Simulation summary

When Y₅Ti₃N₈ (R3̄m) (+0.8% axial strain in the [11̄00] direction) is calculated with r2SCAN meta-GGA, the density of states within about 0.4 eV of the Fermi level is 0.281 states/eV per atom, the energy relative to the unstrained cell is 0.856 meV/atom and the uniaxial stress, positive in tension is 2.707 GPa. We ran DFT (PBEsol) on Ba₂MnSe₄ (Fmmm) (-3% axial strain in the [100] direction) (remark: not the ground state; doubtful: the average over energy may be far from the value at the Fermi level itself, and can even change the other way) and found that its density of states within about 0.4 eV of the Fermi level is 0.560 states/eV per atom. When RuRh₂In₃ (I4/mmm) (under biaxial strain of +2.25% in the (001) plane) is calculated with r²SCAN+rVV10, the density of states within about 0.4 eV of the Fermi level is 0.336 states/eV per atom. We ran DFT (PBEsol) on ordered Ta₁.₂₅Nb₀.₇₅MnIn (I4mm) and found that its density of states within about 0.4 eV of the Fermi level is 0.724 states/eV per atom.